{"compound": "InGa2Sn", "space_group": "#129", "system": "(100) surface plane, 9.8 Å thick", "method": "DFT (PBEsol)", "mean distance to the nearest neighbour [Å]": 2.896, "distance between the film's outermost nuclei [Å]": 7.646, "shortest distance between two atoms [Å]": 2.792}
{"compound": "Pd8Au3", "space_group": "#12", "system": "(001) surface plane, 9.7 Å thick", "method": "DFT (r2SCAN)", "mean distance to the nearest neighbour [Å]": 2.714, "distance between the film's outermost nuclei [Å]": 8.486, "shortest distance between two atoms [Å]": 2.667}
{"compound": "Sc2SbSe", "space_group": "R-3m", "system": "(10-10) surface, 10.2 Å film", "method": "DFT (PBEsol)", "mean distance to the nearest neighbour [Å]": 2.679, "distance between the film's outermost nuclei [Å]": 9.404, "shortest distance between two atoms [Å]": 2.571}
{"compound": "sodium aurate", "space_group": "#63", "system": "(100) surface plane, 9.0 Å thick", "method": "hybrid DFT (HSE06)", "mean distance to the nearest neighbour [Å]": 2.073, "distance between the film's outermost nuclei [Å]": 7.320, "shortest distance between two atoms [Å]": 1.983}